Simulation summary

Task: estimate the DFT-HSE06 result for molybdenum at an interstitial site in orthorhombic tritantalum pentanitride (remark: a lower state may be missing; less sure for a partly filled d or f shell; an unsure finite-size correction; a charge may not be stable; this method missed its lab check).
Answer: (5+/6+) transition level above the valence band 0.63 eV and (5+/6+) transition level below the conduction band 1.65 eV

Task: estimate the DFT-r2SCAN result for Ge migration by the vacancy mechanism in NiAl (Pm-3m) (on Ni's site, paired with a vacancy of Ni, rich limits set by the pure elements or spontaneous vacancies, ignoring other compounds) (remark: this method missed its lab check; an upper bound; diffusion in real samples may be far faster).
Answer: activation energy of diffusion with equilibrium vacancies, Ni-rich 3.64 eV and activation energy of diffusion with equilibrium vacancies, Al-rich 2.58 eV

Q: What does harmonic transition-state theory on RPBE//rev-vdW-DF2 give for the reaction WH2Cp2* → WH2(Cp)* + (Cp)* on W(110) (remark: the barrier may be too low, as DFT didn't follow the whole path; the barrier may be far too high, as the path may not begin at the reactant's lowest pose; it probably has a faster way to split)?
A: The lg(k_fwd/s⁻¹) at 200 °C is 8.7, the lg(k_fwd/s⁻¹) at 300 °C is 9.4, the lg(k_fwd/s⁻¹) at 400 °C is 9.9, the 300 °C reverse rate constant per site at unit coverages, log10(k/s⁻¹) is 3.2 and the log10 of the probability of reaction per surface impingement from the gas at 300 °C is 0.0.

Q: What does transition-state theory on RPBE with r2SCAN+rVV10's prefactor give for Cu/Cu(111), single adatom at an A-type step with alternating Cu and Si edge atoms (remark: the same calculation in r2SCAN+rVV10 missed its lab check on barriers; the added element's arrangement is assumed; only a scale, as the barrier is under 3 kT)?
A: The k_terrace per path for hopping (T = 100 °C) is 1.6e+11 s⁻¹, the k_terrace per path for hopping (T = 250 °C) is 3.3e+11 s⁻¹ and the k_terrace per path for hopping (T = 400 °C) is 4.9e+11 s⁻¹.

Task: estimate the r2SCAN+rVV10 on rescaled rev-vdW-DF2 geometries result for Nb substituting for one Ni atom at a depth of 3.8 Å in Si-terminated NiSi₂(111) (remark: the same calculation in rev-vdW-DF2 missed its lab check on pure metals; a whole plane shifted sideways, so it may depend on the slab's size).
Answer: Nb_Ni defect formation energy (μ_Nb from solid Nb, μ_Ni from ferromagnetic bulk Ni) 2.94 eV

Q: What does ωB97M-V//ωB97X-D3(BJ) give for gaseous W(OMe)3⁻ (triplet, anion of: trimethoxotungsten)?
A: The electronic energy of the singlet state with respect to the triplet state is 0.45 eV.

Q: What does ωB97X-D3(BJ) give for gaseous IrO3⁻ (triplet, anion of: iridium trioxide)?
A: The zero point energy (ZPE) is 0.223 eV.

Task: estimate the harmonic transition-state theory on r2SCAN+rVV10//rev-vdW-DF2 result for the reaction N2H4* → 2 NH2* on Mo(110) precovered with 1.1 PhEt per nm² (1.75 nm² cell, PhEt: ethylbenzene) (remark: the same calculation in rev-vdW-DF2 missed its lab check on clean surfaces' barriers).
Answer: lg(k_fwd/s⁻¹) at 200 °C 9.8, lg(k_fwd/s⁻¹) at 300 °C 10.5, lg(k_fwd/s⁻¹) at 400 °C 11.0 and 300 °C reverse rate constant per site at unit coverages, log10(k/s⁻¹) -15.9

Task: estimate the DFT (LDA) result for a 4-layer stack of H-MoTe2 in AbA BcB CbC BcB stacking (sites lettered from the bottom, anions in capitals) (remark: not checked against measurements).
Answer: valence band edge referenced to the upper vacuum level -4.982 eV and E_CBM − E_vac (top side) -4.238 eV

Q: What does DFT-r2SCAN give for N vacancy close to the GaN(0001)/Al₂O₃ interface (0.9 Å into the GaN from interface 2, the N face, (000-1), of GaN against Al2O3, total charge +2, reaction: H in the N vacancy → the vacancy + H on a nearby anion) (remark: one path at one site in one model; not checked against measurements)?
A: The forward activation energy is 2.00 eV.

Task: estimate the HSE06 on r2SCAN geometries result for SiGe (F-43m) with C on 3.12% of the Si sites (7.3×10²⁰ cm⁻³) (ordered alloy, periodic array of neutral dopants, at the undoped r2SCAN lattice, no spin-orbit coupling) (remark: not checked against measurements).
Answer: electron–dopant coupling strength (RMS matrix element × cell volume, Δk = 0.57 Å⁻¹, 0.04 eV from the CB edge) 7 eV Å³

Task: estimate the RPBE//rev-vdW-DF2 result for an atomic oxygen overlayer on ZrSi₂(021) (Si termination, c < a < b) (in-plane cell area 0.92 nm²) (remark: not checked against measurements; the surface itself rearranges; may be far too high, as forms that rebuild the surface were set aside).
Answer: average formation energy per adsorbate with respect to O₂ gas, 15.3 adsorbates/nm² -3.31 eV and average formation energy per adsorbate with respect to O₂ gas, 17.5 adsorbates/nm² -3.29 eV

Q: What does LAK on r2SCAN geometries give for an O atom (neighbours Zn at 1.95 Å (which has 4 O), Zn at 2.03 Å (5 O), In at 2.11 Å (4 O), In at 2.23 Å (6 O); 3.04 Å from the defect) at an O vacancy (charge +1; the missing O was bonded to 2 In and 2 Zn; nearest metals In at 2.0 Å, Zn at 2.3 Å, Zn at 2.5 Å, In at 2.7 Å and Zn at 3.2 Å) in amorphous In-Zn oxide (In:Zn = 1:2) (remark: not checked against measurements; a learned potential made the glass; it may ionize in a larger cell; this form is never the stable one in HSE06)?
A: The ¹⁷O a_iso is -51.9 MHz, the smallest-magnitude ¹⁷O A-tensor principal component is -41.2 MHz, the ¹⁷O hyperfine tensor eigenvalue of second-largest magnitude is -41.5 MHz and the largest-magnitude ¹⁷O A-tensor principal component is -73.1 MHz.

Task: estimate the ωB97M(2)//PBE0-D3(BJ) result for the gas-phase reaction Co(acac)2 + H2 → CoH(acac) + Hacac (acac: acetylacetonato) (remark: not checked against measurements; the saddle lies below the separated products; oxidative addition wasn't searched).
Answer: one-step activation enthalpy at 298 K relative to the separated reactants 132.8 kJ/mol

Task: estimate the LDA on r2SCAN+rVV10 geometries result for a Pca2_1 HfO₂ (001) slab in vacuum (6 cation layers) (P along [001], 1×2 supercell, 2 each of OH⁻ on the (+) polar surface and H⁺ on the (−) polar surface, Hf-site doping with 2 Dy plus 1 O vacancy per 52 Å² supercell, Dy in cation layer 1 counted from the (+) surface) (remark: not checked against measurements; includes a lasting rearrangement of the host).
Answer: solution energy (taking up bixbyite Dy2O3 and giving off monoclinic HfO2) -0.282 eV per Dy

Q: What does r2SCAN+rVV10 + harmonic transition-state theory on rescaled rev-vdW-DF2 geometries and vibrations give for C diffusing outward at the Ta(110) surface (carbon at 1.6 atoms per nm², moving from its lowest energy minimum at depths of 2.15 to 4.3 Å to its lowest at depths up to 2.15 Å)?
A: The base-10 logarithm of the rate constant in s⁻¹ at 200 °C is -8.1, the base-10 logarithm of the rate constant in s⁻¹ at 300 °C is -4.4 and the base-10 logarithm of the rate constant in s⁻¹ at 400 °C is -1.8.

Q: What does r2SCAN+rVV10 give for the band of the bend of CH bonded to three C (mixed with the motion of the slab's own bonds; 32 modes per cell) on H-passivated diamond(111) with a single H on each top-layer C (in-plane cell area of 0.9 nm²)?
A: The intensity-weighted average harmonic wavenumber is 1235 cm^-1 and the harmonic wavenumber with deuterium substituted for hydrogen is 999 cm^-1.

Q: What does rev-vdW-DF2 on r2SCAN+rVV10 geometries give for single Mg atom on freestanding pristine monolayer GaS (remark: not checked against measurements)?
A: The out-of-plane migration barrier through the layer from the landing site is 2.08 eV.

Task: estimate the RPBE-D3//r2SCAN+rVV10 result for Nb(NtBu)(NEt2)3 adsorbed on hydroxylated α-Al2O3(0001), with 15.3 bridging OH per nm² (0.73 intact molecules per nm²) (remark: not checked against measurements).
Answer: adsorption energy E_ads (negative = exothermic) -1.29 eV

Task: estimate the TASK on r2SCAN geometries result for 4H-SiC:Sb (P63mc, [Sb] = 3.0×10²¹ cm⁻³, 6.25% of Si sites) (charge-neutral periodic doping, quasicubic site bonded to 4 carbon atoms, cell fixed to the undoped r2SCAN lattice, dopant site symmetry 3m, no spin-orbit interaction) (remark: not checked against measurements; another form is close in energy, and other methods may prefer it).
Answer: Fermi velocity relative to that of the undoped band, corrected for supercell zone folding 0.96, unfolded spectral weight at the Fermi level 90 %, Sb-projected weight of the band at E_F 18 % and band weight on replaced host atom (undoped, at FS) 4.1 %

Task: estimate the HSE06 on r2SCAN geometries result for a Ga atom (bonded to 4 O; 2.87 Å from the defect) at an O vacancy (charge +2; the missing O was bonded to 2 In and 1 Ga; nearest metals In at 2.2 Å, Ga at 2.9 Å, Zn at 3.2 Å, In at 3.4 Å and Ga at 3.8 Å) in amorphous InGaZnO_x (In/Ga/Zn molar ratio 2/1/1) (remark: such values missed their lab check; a learned potential made the glass).
Answer: C_Q (e²qQ/h) of ⁷¹Ga -16.8 MHz

Task: estimate the r2SCAN-D4//PBE0-D3(BJ) result for the gas-phase reaction Zr(iBu)4 → Zr(iBu)3 + iBu (remark: not checked against measurements).
Answer: bond-breaking enthalpy at 298 K 277.9 kJ/mol

Task: estimate the DFT-PBEsol result for aluminum-site copper in tetragonal Al₃Ti (titanium trialuminide) (I4/mmm) (Al(4d) site in the D0_22 phase) (remark: not checked against measurements).
Answer: defect formation energy relative to the lowest-energy Cu site at the Al-rich limit where a native defect becomes spontaneous 0.96 eV, defect formation energy relative to the lowest-energy Cu site at the Ti-rich limit where a native defect becomes spontaneous 0.00 eV and ΔE_f relative to the most stable Cu site (midpoint chemical potentials) 0.00 eV

Q: What does ωB97X-D3(BJ) give for gaseous InMe2(nPr)⁺ (doublet, cation of: dimethyl(propyl)indium)?
A: The shortest In–C bond length (central atom to ligand) is 2.093 Å, the largest In–C separation between centre and ligand is 2.529 Å, the θ_min(C–In–C) is 98 ° and the maximum C-In-C angle is 163 °.